HSE06 predicts that N on O's site in amorphous In-Ga-Zn oxide (In:Ga:Zn = 1:3:2) (at an O site originally bonded to Ga at 1.84 Å, Zn at 1.88 Å, In at 2.22 Å, Fermi level at the conduction band minimum, against ½N2 and ½O2) (remark: a learned potential made the glass; not checked against measurements, and a related check on crystals missed; one site in one model) has a formation energy (charge +1) of 6.22 eV and a formation energy (charge -1) of 3.10 eV.